## V3O5F (Pmn2_1)
r2SCAN+U results
energy of formation: -2.6 eV per atom

## Ti4CoNi intermetallic (F-43m)
DFT-r2SCAN results
energy of formation: -0.3 eV per atom

## Cu2RhTi2Ge2Si2 (P2_12_12_1)
DFT-r2SCAN results
energy of formation: -0.4 eV per atom

## CuAg3TeS (P1)
HSE06+D3 results
energy of formation: -0.1 eV per atom

## rubidium nickel selenide Rb2NiSe3 (P-1)
DFT-r2SCAN results
energy of formation: -0.9 eV per atom

## Sn2Al2Zn7GeTe8 (P-4m2)
r2SCAN+rVV10 results
energy of formation: -0.4 eV per atom

## Mg4Y2C3Se (P-1)
DFT-r2SCAN results
energy of formation: -0.5 eV per atom

## LuVBi2 intermetallic (P-3m1)
r2SCAN+rVV10 results
energy of formation: -0.4 eV per atom

## magnesium manganese telluride MgMn4Te5 (I4/mmm)
r2SCAN+rVV10 results
energy of formation: -0.6 eV per atom

## CdGaAsO (P-3)
r2SCAN+rVV10 results
energy of formation: -0.9 eV per atom

## Li2HgCdBi2 (P21/m)
r2SCAN+D4 results
energy of formation: -0.3 eV per atom

## magnesium iron aluminum silicide MgFe4Al2Si (P4/mmm)
DFT-r2SCAN results
energy of formation: -0.1 eV per atom

## Au2Ir2Te5 (R-3m)
r2SCAN+rVV10 results
energy of formation: -0.1 eV per atom

## ruthenium palladium phosphide RuPd3P5 (P6_3/mmc)
r2SCAN+rVV10 results
energy of formation: -0.3 eV per atom

## lanthanum vanadium oxide La11V12O36 (P1)
r2SCAN+U results
energy of formation: -3.2 eV per atom

## SrNiN (Pnma)
DFT-PBEsol results
energy of formation: -0.6 eV per atom